Computed values

near-interfacial V_O in model 2 of an amorphous SiO2/InGaZnO4 bilayer, both layers amorphous, 1.2 Å deep in a-InGaZnO4, measured from interface 1; TASK (remark: one site in one model; one charge is only metastable; the defect moves or rebonds away from this site; a lower state of another sort isn't counted; an unsure charge correction; a lower structure may be missing; the same calculation in HSE06 missed its lab check); +2/+1 trap level above the valence band edge of amorphous InGaZnO4 4.04 eV
nitrogen substituting for oxygen together with added hydrogen near the amorphous Al2O3/amorphous InGaZnO4 interface, 2.5 Å deep in a-InGaZnO4, measured from interface 1; r2SCAN (remark: one site in one model; one charge is only metastable; the glass itself may hold the carrier; the passivant doesn't stay bonded at the defect; includes a wider rearrangement of the stack; an unsure charge correction; the same calculation in HSE06 missed its lab check); +5/+4 trap level above the valence band edge of amorphous InGaZnO4 1.91 eV